Calculated properties

According to r²SCAN+rVV10, the removal of one surface atom as GeH3(g) on Ge(110) terminated with 1 ML H (one per top Ge atom) and carrying an extra 4.4 H/nm² (surface unit cell of 1.36 nm²) (remark: not checked against measurements; a rebuilt layer, which a real surface needn't reach; an upper bound) has a lowest-energy removal cost among the sites examined, any ligands taken off the surface of 2.70 eV.
According to HISS, the Al_Sn defect in rutile tin dioxide (P4_2/mnm) (μ_tot(q = +1) = 2 μB, μ_tot(q = 0) = 1 μB) (remark: such values missed their lab check) has an Eem^vert (e⁻ capture, initial q = +1) of 1.61 eV and a vertical photoionisation energy for hole release from charge state +1 of 2.44 eV.